Computed values

near-interfacial O_i defect in an a-Al2O3/a-InGaZnO4 stack (z = 5.0 Å into a-Al2O3 (z = 0 at interface 2), nearest bonded atoms 1 O at q = +2 and 3 Al at q = -2) was studied in HSE06 (remark: one site in one model; a metastable level; not converged with the cell's size; its depth differs with its charge; this method missed its lab check; includes rebonding), where its mass-weighted displacement ΔQ between charge states 0 and -1 equals 16.7 amu^½ Å.